atomic N adsorbed on Ru(0001), with a quarter layer of O in hcp hollows (2×2), at an adsorbate coverage of 0.99 per square nanometre; rev-vdW-DF2; minimum N-Ru distance between adsorbate N and surface Ru: 1.88 Å